First-principles data

According to r2SCAN+rVV10 with HSE06 band edges, RuSi(110) [P213]/Rb2Se(110) [Fm-3m] has a valence-band edge of RuSi above that of Rb2Se of 2.12 eV and a conduction-band edge of RuSi above that of Rb2Se of 0.18 eV.
According to r2SCAN with HSE06 band edges, Mo3Ru on amorphous HfO2 (remark: a learned potential made the glass; doubtful) has a Schottky barrier height for holes of 3.979 eV.
At the DFT (r2SCAN) level, amorphous SiO2/largely crystalline HfO2 with an oxide layer of 75% Ge and 25% Gd (remark: a learned potential made the glass) shows a Vt shift of -0.176 V, an additional thickness of 2.693 Å and an energy difference ΔE per cation relative to the parent oxide crystal of 0.174 eV.
At the r2SCAN+rVV10 level, a film of BaHfN2(001) [P4/nmm] on ThNiSn(100) [F-43m] shows a work of separation of 1.10 J m⁻², a shortest nearest-neighbour distance across the interface of 1.80 Å and an interface dipole of -2.42 eV.
According to r2SCAN+rVV10 with HSE06 band edges, Rb2S3(100) [Cmc21]/ZrO2(110) [Pca21] has a valence-band edge of Rb2S3 above that of ZrO2 of 2.86 eV and a conduction-band edge of Rb2S3 above that of ZrO2 of -0.25 eV.
According to r2SCAN+rVV10 with HSE06 band edges, Fm-3m Pd(110) on P42/mnm SnO2(110) (remark: this method failed a lab check: a barrier's change between two metals on one substrate) has a Schottky barrier height for electrons of 0.02 eV and a Schottky barrier height for holes of 2.83 eV.
According to DFT (r2SCAN), the interface between amorphous Mg0.9Sr0.1O and GaN (remark: a learned potential made the glass) has a mass density of the insulator of 3.089 g cm⁻³ and an electronic contribution to the insulator's dielectric constant of 2.952.
According to hybrid DFT (HSE06), InGaP2(100) [P-4m2] [zincblende (110)]/CuGaSe2(110) [I-42d] (remark: not checked against measurements) has a valence-band edge of InGaP2 above that of CuGaSe2 of -0.09 eV and a conduction-band edge of InGaP2 above that of CuGaSe2 of 0.34 eV.
At the DFT (r2SCAN) level, largely disordered Zr3Ca in contact with amorphous Al2O3, with 4.5 interfacial O atoms per nm² (remark: a learned potential made the glass; this method failed its lab check) shows an EWF of 3.364 eV.
According to r2SCAN+rVV10, a film of LuRh2(110) [Fd-3m] on FeP2(010) [Pnnm] (remark: this method failed a lab check: work of separation) has a work of separation of 3.36 J m⁻².
At the r2SCAN+rVV10 level, a film of CaS(100) [Fm-3m] on SiO2(001) [P41212] shows a shortest nearest-neighbour distance across the interface of 2.11 Å.
According to DFT (r2SCAN), a La/CdS(0001) Schottky junction has a γ_int of -4.65 J m⁻².